DFT results

1. HfO4Sn (No. 65), -0.5% axial strain in the [001] direction: GGA-PBE lowest q = 0 optical phonon frequency ν_opt (minus sign if imaginary) 117.9 cm-1
2. TaNbCN (P-6), -1% uniaxial strain along [0001]: GGA-PBE calculated band gap 0.00 eV
3. Si2N2O (Cmc21), +3% biaxial strain in the (001) plane: GGA-PBEsol longest O–neighbour distance in the first coordination sphere 1.655 Å, strain component in the direction normal to (001) -1.119 %
4. ordered Zr0.5Ti0.5O2 (No. 51), -0.75% axial strain in the [010] direction: rigid-ion Morse (force field) E_strained − E_unstrained 0.854 meV per atom, stress along the uniaxial loading direction (positive for tension) -2.830 GPa
5. NaO6YZr2 (No. 38), initial symmetry: Cm (No. 8): GGA-PBE calculated band gap 3.44 eV
6. GeSi2 (C2/c), -3.6% biaxial strain in the (001) plane: GFN1-xTB (tight binding) E_strained − E_unstrained 33.91 meV per atom, half-trace of the in-plane stress tensor (compression negative) -6.890 GPa
7. monoclinic indium monoselenide, biaxially strained by +0.75% in the (010) plane: PBE+D3 (remark: doubtful: it relaxed to a cell whose proportions differ from the given one's by over 8%) E_strained − E_unstrained 0.736 meV per atom, half-trace of the in-plane stress tensor (compression negative) 0.555 GPa
8. rock-salt silicon carbide (No. 225): GGA-PBEsol electronic DOS in a window of about ±0.2 eV centered on the Fermi energy 0.138 states/eV per atom, average v_F 5.172 10⁵ m/s
9. INdO (No. 129), under 8 GPa: MACE-MPA-0+D3(BJ) (machine-learned potential) cell volume per atom 20.7 Å3/atom
10. CuAu-ordered In0.5Ga0.5Sb: DFT-LDA lowest q = 0 optical phonon frequency ν_opt (minus sign if imaginary) 43.13 cm-1
11. ordered PbS0.25Se0.25Te0.5 (No. 12), +1.5% axial strain in the [100] direction: PET-OMat-S (machine-learned potential) cell volume per atom 32.0 Å3/atom
12. CrHfN4Ti2 (No. 47): rVV10 magnetic moment per atom 0.21 μB/atom
13. Fe3Ni2 (No. 12), biaxially strained by +1.2% in the (100) plane: EAM (force field) cell volume per atom 11.2 Å3/atom
14. zinc-blende ZnS (F-43m), +1% biaxial strain in the (111) plane, other dimensions held: GGA-PBEsol mean nearest-neighbour (NN) spacing 2.329 Å, minimum distance from Zn to its nearest neighbors 2.329 Å, longest Zn–neighbour distance in the first coordination sphere 2.336 Å
15. KLaSn2S6 (P4/mmm): PET-OMat-S (machine-learned potential) bulk elastic modulus 53 GPa
16. niobium arsenide (No. 225): GGA-PBEsol electronic DOS in a window of about ±0.2 eV centered on the Fermi energy 0.872 states/eV per atom, average v_F 5.416 10⁵ m/s